DFT results

DD-PBE0 on HSE06 geometries run on alpha-Al₂O₃ (R3̄c, rhombohedral), complex of substitutional Hf on the Al site and substitutional Hf on the Al site, charge -1, spin 1/2, about Ci symmetry, nucleus: Al with 6 O at 1.83 to 1.99 Å, 3.23 Å from the atom with the most spin, mean of 2 alike (remark: the isotropic part lacks core polarization) finished: ²⁷Al isotropic hyperfine coupling constant = 18.8 MHz, ²⁷Al anisotropic hyperfine constant b (A∥ = a + 2b) = 0.41 MHz
DD-PBE0 on HSE06 geometries run on 2H-AlN, substitutional Fe on the Al site, charge 0, spin 5/2, about C3v symmetry, nucleus: Al with 4 N at 1.89 to 1.90 Å, 4.97 Å from the atom with the most spin (remark: the isotropic part lacks core polarization) finished: ²⁷Al isotropic hyperfine coupling constant = 0.29 MHz, ²⁷Al anisotropic hyperfine constant b (A∥ = a + 2b) = 0.20 MHz